Simulation summary

We ran DFT-r2SCAN on Gd2Li2In [P4/mbm] and found that its density of states within about 0.2 eV of the Fermi level is 0.480 states/eV per atom, its spin polarisation near the Fermi level is -12.71 %, its shear modulus (Hill average) is 12.90 GPa, its Young's modulus (Hill average) is 34.94 GPa, its elastic constant C11 is 49.13 GPa and its elastic constant C12 is 45.35 GPa. When full-Heusler TiRu₂Si (uniaxially strained by +0.5% along [110]) is calculated with DFT (LDA), the density of states within about 0.2 eV of the Fermi level is 0.036 states/eV per atom. When rhombohedral magnesium ditelluride [R3̄m] is calculated with WC, the density of states within about 0.2 eV of the Fermi level is 0.177 states/eV per atom and the mean Fermi velocity is 3.366 10⁵ m/s. We ran WC on tetragonal La3 Mg4 Y1 [P4/mmm] (lattice fixed to that of Sr₃Mg₄Y) and found that its density of states within about 0.2 eV of the Fermi level is 1.225 states/eV per atom. When tetragonal Au2 K1 O4 P1 [I4̄2m] (lattice fixed to that of KAg₂PO₄) is calculated with DFT-PBEsol, the density of states within about 0.2 eV of the Fermi level is 0.107 states/eV per atom. When tetragonal divanadium phosphide [I4/mcm] is calculated with DFT-r2SCAN, the density of states within about 0.2 eV of the Fermi level is 0.875 states/eV per atom. We ran DFT-PBEsol on hexagonal Ba1 In1 P1 [P6₃/mmc] and found that its density of states within about 0.2 eV of the Fermi level is 0.478 states/eV per atom. When trigonal Nb1 Pt2 S1 Se5 [P3m1] is calculated with DFT-HSE06, the density of states within about 0.2 eV of the Fermi level is 0.165 states/eV per atom.